First-principles data

Crystal; Symmetry; Case; Theory; Remark; Result
Al3Sc; Pm-3m; free-standing 1.3 nm thick (110) film, 9 atomic layers, both faces Al-terminated, with 4.2 H atoms/nm² adsorbed in an ordered layer on the top face, 300 K, current along [001], by projection on atomic spheres; r2SCAN; -; "ballistic conductance fraction on the H adatoms 0.6 %; layer-resolved ballistic conductance fraction (layer 1 from the top, Al plane) 5.3 %; fraction of the ballistic conductance carried by layer 2 from the top (Al/Sc) 19.0 %; layer-resolved ballistic conductance fraction (layer 3 from the top, Al plane) 4.1 %; fraction of the ballistic conductance carried by layer 4 from the top (Al/Sc) 13.6 %; layer-resolved ballistic conductance fraction (layer 5 from the top, Al plane) 5.1 %"
orthorhombic titanium disilicide; #70; self-supporting film (orientation (111), thickness 1.24 nm), with a the shortest axis and c the longest, 20 atomic layers, both faces Si-terminated and cut 0.28 Å above the next Si layer, with 4.4 O atoms/nm² adsorbed in an ordered layer on the top face, 300 K, current along [1-10], by projection on atomic spheres; r2SCAN; partly reconstructed from the ideal cut; "layer-resolved ballistic conductance fraction (layer 12 from the top, Si plane) 1.3 %; layer-resolved ballistic conductance fraction (layer 13 from the top, Si plane) 1.2 %; layer-resolved ballistic conductance fraction (layer 14 from the top, Si plane) 1.1 %; layer-resolved ballistic conductance fraction (layer 15 from the top, Si plane) 1.3 %; layer-resolved ballistic conductance fraction (layer 16 from the top, Ti plane) 13.6 %; layer-resolved ballistic conductance fraction (layer 17 from the top, Ti plane) 15.0 %"